[r²SCAN] amorphous InGaZnO4, O atom (bonded to 1 In, 1 Ga and 2 Zn; 2.98 Å from the defect) at an O vacancy holding one H (charge +1; as H on metal; the missing O was bonded to 1 In and 3 Zn; nearest metals Zn at 1.8 Å, Zn at 2.0 Å, In at 2.2 Å, Zn at 2.6 Å and Ga at 3.3 Å) (remark: not checked against measurements; a learned potential made the glass; without the cell's charged background, about 0.2 eV higher per unit of positive charge; with the core hole its sign may differ): initial-state ΔBE(O 1s) vs. the O mean in the defect-free film = 0.34 eV, O 1s BE shift (initial state only, same atom, defective minus pristine) = 0.19 eV